When Ni4ThY (P4/nmm) is calculated with r2SCAN meta-GGA, the calculated density is 9.04 g/cm³, the energy above the lowest-energy combination of other phases is 24 meV atom⁻¹, the E_coh per atom is 5.14 eV per atom and the D(E_F) is 0.44 per eV per atom. When CoY2Ge2 (C2/m) is calculated with r2SCAN meta-GGA, the average volume per atom is 20 Å³ per atom. We ran r2SCAN meta-GGA on Sn4Cu4Er3 (Immm) (remark: 4f moments left out) and found that its net magnetic moment μ is 0.0 Bohr magnetons per atom. We ran HSE06 hybrid DFT on IrCoK2S4 (P2/m) and found that its theoretical direct band gap is 1.77 eV.